Computed values

With the Boltzmann equation for a metal (r²SCAN, scaled by Ziman's formula, with PBEsol's spin-orbit correction), we obtain for Ca2PtAg intermetallic (Fm-3m) (spin-orbit: if heavy) a r2SCAN Ziman electron-phonon resistivity at 77 K, SOC-corrected where applicable of 3.71 μΩ cm. Calculations on TaRu2 intermetallic (Pnma) (spin-orbit: if heavy) with the Boltzmann equation for a metal (r²SCAN, scaled by Ziman's formula, with PBEsol's spin-orbit correction) yield a r2SCAN Ziman electron-phonon resistivity at 77 K, SOC-corrected where applicable of 6.14 μΩ cm. With the Boltzmann equation for a metal (r²SCAN, scaled by Ziman's formula, with PBEsol's spin-orbit correction), we obtain for Na2AgSb2 (sodium silver antimonide) (C2/m) a r2SCAN Ziman electron-phonon resistivity at 77 K, SOC-corrected where applicable of 10.21 μΩ cm. With the Boltzmann equation for a metal (r²SCAN, scaled by Ziman's formula, with PBEsol's spin-orbit correction), we obtain for AsTeSe4 (C2/m) a r2SCAN Ziman electron-phonon resistivity at 77 K, SOC-corrected where applicable of 17.15 μΩ cm. Calculations on Sc3BiSb2 (scandium bismuth antimonide) (Cmcm) with the Boltzmann equation for a metal (r²SCAN, scaled by Ziman's formula, with PBEsol's spin-orbit correction) yield a r2SCAN Ziman electron-phonon resistivity at 77 K, SOC-corrected where applicable of 3.96 μΩ cm. Calculations on CsHf3Bi4Sb (cesium hafnium bismuth antimonide) (P6/mmm) (spin-orbit: if heavy) with the Boltzmann equation for a metal (r²SCAN, scaled by Ziman's formula, with PBEsol's spin-orbit correction) yield a r2SCAN Ziman electron-phonon resistivity at 77 K, SOC-corrected where applicable of 12.81 μΩ cm. Calculations on ScZr4Os5 intermetallic (C2/m) with the Boltzmann equation for a metal (r²SCAN, scaled by Ziman's formula, with PBEsol's spin-orbit correction) yield a r2SCAN Ziman electron-phonon resistivity at 77 K, SOC-corrected where applicable of 0.50 μΩ cm. With the Boltzmann equation for a metal (r²SCAN, scaled by Ziman's formula, with PBEsol's spin-orbit correction), we obtain for CsZn2Bi2 intermetallic (I4/mmm) (spin-orbit: if heavy) a r2SCAN Ziman electron-phonon resistivity at 77 K, SOC-corrected where applicable of 9.16 μΩ cm. Calculations on TaHfB2N (R3m) (spin-orbit: if heavy) with the Boltzmann equation for a metal (r²SCAN, scaled by Ziman's formula, with PBEsol's spin-orbit correction) yield a r2SCAN Ziman electron-phonon resistivity at 77 K, SOC-corrected where applicable of 2.11 μΩ cm. With the Boltzmann equation for a metal (r²SCAN, scaled by Ziman's formula, with PBEsol's spin-orbit correction), we obtain for Al2SbTe (P4/mmm) (spin-orbit: if heavy) a r2SCAN Ziman electron-phonon resistivity at 77 K, SOC-corrected where applicable of 2.13 μΩ cm. With the Boltzmann equation for a metal (r²SCAN, scaled by Ziman's formula, with PBEsol's spin-orbit correction), we obtain for Sc4HfN5 (scandium hafnium nitride) (I4/m) (spin-orbit: if heavy) a r2SCAN Ziman electron-phonon resistivity at 77 K, SOC-corrected where applicable of 0.39 μΩ cm. With the Boltzmann equation for a metal (r²SCAN, scaled by Ziman's formula, with PBEsol's spin-orbit correction), we obtain for OsIr3Al4 intermetallic (Im-3m) (spin-orbit: if heavy) a r2SCAN Ziman electron-phonon resistivity at 77 K, SOC-corrected where applicable of 0.30 μΩ cm. With the Boltzmann equation for a metal (r²SCAN, scaled by Ziman's formula, with PBEsol's spin-orbit correction), we obtain for Pt3B2 (platinum boride) (R-3c) (spin-orbit: if heavy) a r2SCAN Ziman electron-phonon resistivity at 77 K, SOC-corrected where applicable of 2.01 μΩ cm. Calculations on ZrTaN (zirconium tantalum nitride) (P4/nmm) with the Boltzmann equation for a metal (r²SCAN, scaled by Ziman's formula, with PBEsol's spin-orbit correction) yield a r2SCAN Ziman electron-phonon resistivity at 77 K, SOC-corrected where applicable of 2.55 μΩ cm. Calculations on PtTe (platinum telluride) (R-3m) (spin-orbit: if heavy) with the Boltzmann equation for a metal (r²SCAN, scaled by Ziman's formula, with PBEsol's spin-orbit correction) yield a r2SCAN Ziman electron-phonon resistivity at 77 K, SOC-corrected where applicable of 3.09 μΩ cm. With the Boltzmann equation for a metal (r²SCAN, scaled by Ziman's formula, with PBEsol's spin-orbit correction), we obtain for Hf3C2N (Immm) (spin-orbit: if heavy) a r2SCAN Ziman electron-phonon resistivity at 77 K, SOC-corrected where applicable of 1.07 μΩ cm.